First-principles data

rev-vdW-DF2//r2SCAN+rVV10 predicts that the reaction RuO4 → RuO4* (between the inhibitors) at a full inhibitor layer of butanoic acid (bound by nPrCOOH → C4H7O2* + ½ H2; 6.3 per nm²), less one molecule per cell, on bare (0001) face of ruthenium (A = 1.57 nm² per cell) (remark: not checked against measurements; its electronic state is in doubt; the inhibitors move aside, over an unknown barrier) has a final-state energy with products adsorbed, relative to reactants at infinite separation of -3.95 eV.